First-principles data

Compound, Space group, System, Theory, Remark, Result
wurtzite GaN, -, "S incorporated on the N sublattice next to Ca incorporated on the Ga sublattice (S_N–Ca_Ga), in its lowest form at each charge", r2SCAN meta-GGA, not checked against measurements, "lowest principal elastic dipole moment at charge 0 (positive sign: defect expands the lattice) 20.1 eV; P2 (q = 0), elastic dipole tensor eigenvalue with P1 ≤ P2 ≤ P3 (positive for expansion) 31.1 eV; largest eigenvalue of the defect force-dipole tensor at charge 0 (positive when the defect expands the lattice) 31.1 eV"
α-cristobalite SiO2(101) with a surface fluorine density of 4.9 nm⁻², -, "etch step (*O)2SiF2 + HF(g) + NH3(g) → (*O)SiF3 + *OH + NH3(g) (HF breaking the Si-O back bond, with NH3 as the proton's relay; once the site has reacted with 1 HF), 1.63 nm² cell", HSE06-D3(BJ)//r²SCAN+rVV10 with a CCSD(T) cluster correction, r2SCAN+rVV10 missed its lab check on barriers; a barrierless path may exist; a higher saddle may lie on the way; the saddle covers only a later part of the step, "reaction barrier relative to the initial structure of the pathway 0.17 eV; transition state energy ETS referenced to the free reactants -0.79 eV; max(E_later − E_earlier) over all pairs of states on the reaction pathway, desorption included 0.77 eV"
ZrHfO4, "Pc, monoclinic", "Sc incorporated on the Hf sublattice (Sc_Hf), net spin 2 μB at charge +1 and 1 μB at charge 0", HSE06 + one-dimensional multiphonon theory, "the same atoms are lower as another defect; the host also self-traps holes; from an extrapolated curve; such values missed their lab check badly, and real capture can be far faster", "direct multiphonon hole capture cross-section at room temperature, charge state 0 1.6e-15 cm²; direct multiphonon hole capture cross-section at 150 K, charge state 0 1e-15 cm²; direct multiphonon hole capture cross-section at 450 K, charge state 0 2.2e-15 cm²; direct multiphonon rate coefficient for hole capture at room temperature into the defect with initial charge q = 0 1.2e-08 cm³/s; thermal activation energy of σp near 300 K, hole capture by the defect in charge state 0 0.02 eV"
"O-covered NiAl(110) at a coverage of 8.7 O atoms/nm², starting from the clean surface", -, 0.92 nm² cell, r²SCAN+rVV10, "a rebuilt layer, which a real surface needn't reach", "⟨q_Bader⟩ before modification, surface Al sites taking up 1 added O 1.51 e"
bare β-Ga2O3(010), -, "ordered monolayer of the sulfonic acid C18H38O3S (R-SO3H → RSO3* + H*, R = octadecyl, H* on a surface anion), 1.46 molecules per nm², 1 per cell", BEEF-vdW on rev-vdW-DF2 geometries, this kind of calculation missed its lab check; such changes were mostly too negative, coating-induced vacuum level shift without band bending -0.68 eV
gaseous Ir(C5Me5)(cod), -, "name: (1,5-cyclooctadiene)(pentamethylcyclopentadienyl)iridium", G0W0@ωB97X-D3(BJ)//ωB97X-D3(BJ), not checked against measurements, "binding energy of occupied level 13 counted down from the HOMO, degenerate levels counted once 12.9 eV; binding energy of occupied level 14 counted down from the HOMO, degenerate levels counted once 13.3 eV; binding energy of occupied level 15 counted down from the HOMO, degenerate levels counted once 13.8 eV; binding energy of occupied level 16 counted down from the HOMO, degenerate levels counted once 14.1 eV; binding energy of occupied level 17 counted down from the HOMO, degenerate levels counted once 14.5 eV; binding energy of occupied level 18 counted down from the HOMO, degenerate levels counted once 14.7 eV"
AlIr, "Pm-3m, cubic", "vacancy-assisted Au migration, on Al's site, paired with a vacancy of Al", PBEsol on r²SCAN geometries, not checked against measurements; activation energies built on it missed their lab check, "migration energy for three-dimensional diffusion 2.50 eV; highest saddle-point energy for solute jumps, relative to the most stable solute–vacancy pair 2.50 eV"
Al(N(CH3)2)3Cl adsorbed on Al-terminated D023-ZrAl3(110), -, -, r²SCAN+rVV10//rev-vdW-DF2, the same calculation in rev-vdW-DF2 missed its lab check, "reaction energy of formation from solid aluminum and the gases CH4, NH3, HCl and H2 1.14 eV"
TiCo, "Pm-3m, cubic", "neutral vacant Co site (Vac_Co), removed Co referred to the pure element", r²SCAN+rVV10 on rescaled r²SCAN geometries, "not checked against measurements; run without spin, though r2SCAN and PBEsol would make the crystal ferromagnetic", energy of formation 0.88 eV
the reaction Mo(C6H6)(CO)3* → Mo(C6H6)(CO)2* + CO* on Mo(110) precovered with 11.4 H per nm², -, 1.75 nm² cell, r²SCAN+rVV10//rev-vdW-DF2, "the same calculation in rev-vdW-DF2 missed its lab check on clean surfaces' barriers; the barrier may be too high, as the path starts above the reactants' lowest state; only an estimate, as no saddle converged", "activation energy from the adsorbed reactant 0.89 eV; transition-state energy relative to the gas-phase reactant -4.20 eV; TS energy shift, covered minus clean surface, gas-referenced 1.18 eV"
an N vacancy near the interface of HfO2 on GaN(0001), -, "3.5 Å into the GaN from interface 2, the N face, (000-1), of GaN against HfO2, at a site bonded to 4 Ga", HSE06 hybrid DFT, one site in one model, "net magnetic moment (spin only) in charge state 0 1 μ_B; d_min(Ga–Ga) across the vacancy, q = 0 2.93 Å; largest atomic Hirshfeld spin population, on Ga, charge state 0 0.24 μ_B"
near-interface N-Si2 dangling bond in the Si2N2O/Si(001) system, -, "3.2 Å into the amorphous Si2N2O from interface 2, total charge 0, reaction: N• + H2 → N-H + H", HSE06 + transition-state theory with a kT/h prefactor, "one path at one site in one model; only one step of a longer route, starting from an intermediate; not checked against measurements", log10 of the ZPE-corrected reverse rate constant in s⁻¹ at 125 °C 1.9; log10 of the ZPE-corrected reverse rate constant in s⁻¹ at 400 °C 6.6
In-Ga-O in the amorphous phase (In:Ga at. ratio 1:5), -, "O atom (bonded to 3 Ga; 3.16 Å from the defect) at an O vacancy holding one H (charge +1; as H on metal; the missing O was bonded to 4 Ga; nearest metals Ga at 1.9 Å, Ga at 2.2 Å, Ga at 2.3 Å, Ga at 2.5 Å and Ga at 3.3 Å)", HSE06 on r²SCAN geometries, such values missed their lab check; a learned potential made the glass, ¹⁷O quadrupolar coupling constant C_Q 4.48 MHz
"otherwise hydrogen-covered, 2×1-reconstructed (001) surface of silicon", -, "reaction B(C2H5)2* → BH(C2H5)* + C2H4(g) (β-hydride elimination; the group's β H atom goes to the B atom that bore the alkyl) at the two atoms of one dimer (Si-B(C2H5)2 and Si-H), 2.36 nm² cell", HSE06-D3(BJ)//r²SCAN+rVV10, not checked against measurements; a lower path may exist; no saddle was found, activation energy 1.77 eV
SiFI3* dissociation to SiFI2* and I* on C54-phase TiSi2(131) with mixed Si/Ti termination (indexed with a < b < c), -, -, harmonic transition-state theory on RPBE//rev-vdW-DF2, "an adsorbate has partly split; close to its periodic image, so may depend on the cell's size; it probably has a faster way to split; no saddle, as the path falls straight to the products", log10(kf/s⁻¹) at 200 °C 12.1; log10(kf/s⁻¹) at 300 °C 12.3; log10(kf/s⁻¹) at 400 °C 12.4
B1 MgO, -, "Na incorporated on the Mg sublattice next to B incorporated on the Mg sublattice (Na_Mg–B_Mg), charge +1, spin 1/2, about C1 symmetry, nucleus: Na with 6 O at 2.20 to 2.28 Å, part of the defect, 2.27 Å from the atom with the most spin", HSE06 hybrid DFT, the isotropic part lacks core polarization, ²³Na isotropic hyperfine coupling constant -2.37 MHz; ²³Na axial hyperfine parameter b (with A∥ = a + 2b) 2.47 MHz
clean c-TaN(100) with a distorted structure, -, "N atom (bonded to 2 C and Zr, and to Ta of the surface; N-C 1.47 Å, N-Zr 2.19 Å, N-surface Ta 2.31 Å) of intact adsorbed ZrCp(NMe2)3, coverage 0.65 per nm²", RPBE ΔSCF on r²SCAN+rVV10 geometries, "its lab check passed, but had no case like this; the thin slab distorts; the surface is metastable, as it has a lower form; the slab is probably too thin, so it may be 0.4 eV off", N 1s core-level binding energy relative to EF (calibrated against one experimental peak) 399.59 eV; ΔEB(N 1s) relative to the substrate line 1.14 eV
oxygen vacancy in low-density amorphous InGaZnO4 (4.75 g/cm³), -, mean over samples, r²SCAN + transition-state theory, a learned potential made the glass; not checked against measurements, base-10 logarithm of the defect diffusivity in cm²/s at 100 °C in the +2 charge state -21.5; base-10 logarithm of the defect diffusivity in cm²/s at 200 °C in the +2 charge state -17.2
beta-Si3N4, "P63/m, hexagonal", "Rh in an interstitial position (Rh_i), charge -2, spin 1/2, about C3h symmetry, nucleus: Rh with 3 Si at 2.45 to 2.47 Å and 3 N at 2.55 to 2.58 Å, part of the defect and with the most spin", DD-PBE0 on HSE06 geometries, this charge is never the stable one, spin density integrated over the atom's Voronoi cell 0.257 electrons
gas-phase ion-pair formation e⁻ + Ru(acac)2(cod) → Ru(acac)2⁻ + cod⁺ + e⁻, -, "acac: acetylacetonato, cod: 1,5-cyclooctadiene", B2GP-PLYP-D3(BJ)//ωB97X-D3(BJ), not checked against measurements, 0 K thermochemical limit for the reaction 9.77 eV
MgF2, "P42/mnm, tetragonal", "rutile-type structure, in tension along [110], other stresses relaxed", HSE06 on r²SCAN geometries, the same calculation in r2SCAN missed its lab check; in r2SCAN an instability sets in before the peak, tensile σ_ideal (estimated at r2SCAN ε_peak) 13.5 GPa
gaseous GeCpCl3, -, name: trichloro(cyclopentadienyl)germane, binary-encounter-Bethe (BEB) theory on Hartree-Fock orbitals with an ωB97M-V threshold, this method missed its lab check, maximum total electron-impact ionization cross section 21.9 Å²
unsupported 6-cation-layer (100) slab cleaved from ferroelectric o-ZrO2 (Pca21), -, "polar axis c, in-plane lattice relaxed, with areas as cut, bare", HSE06 on r²SCAN+rVV10 geometries, "not checked against measurements; the film left that phase as it relaxed, and what it became depends on the search", "surface excess energy per unit area relative to the parent crystal, averaged over both sides 0.802 J m-2; energy with respect to the bulk monoclinic (P21/c) phase 277.3 meV per cation"
amorphous indium gallium zinc oxide with an atomic ratio of In:Ga:Zn = 10:1:1, -, "In atom (bonded to 5 O at 2.07 to 2.56 Å), defect-free, quenched sample 5", r²SCAN with semicore states, "such values missed their lab check, which had only other elements; a learned potential made the glass", quadrupole coupling constant C_Q of ¹¹⁵In 263 MHz